Calculated properties

* palladium diphosphide (C2/c, No. 15), carriers: electrons: PBEsol, with HSE06's band energies electron mobility from full matrix elements, along the best axis 2900 cm²/(V s), weighted electron mobility, the mobility times the density-of-states mass to the power 3/2 560 cm²/(V s), momentum relaxation time of electrons 180 fs, size of the Seebeck coefficient with 10¹⁸ electrons per cm³, by that model 360 μV/K, acoustic phonons' share of the electrons' resistance, to the nearest 5% 30 %, electrons' density-of-states mass on HSE06's bands 0.55 mₑ